Calculated properties

We ran r2SCAN+rVV10 on a surface Cl atom (bonded to Ta of the adsorbate; 2.2 Å above the adsorbate-free surface's top heavy atom) beside reacted TaF5 (turned into ClF5Ta (with Cl from the slab, on Si)) on Si(100)-(2×1) with two Cl atoms per dimer, one at each end (coverage 0.85 per nm²) (remark: other products may be lower) and found that its bond length Cl-Ta (to the adsorbate) is 2.32 Å.